HgBrF$_5$ [C2/c] by r²SCAN+rVV10 -> formation energy per atom -1.2 eV per atom
PbSO4 [Pnma] by r2SCAN -> formation energy per atom -1.6 eV per atom [expt.: formation enthalpy = -918.4 kJ/mol, or -1.586 eV/atom (BaSO4 type, 298 K)]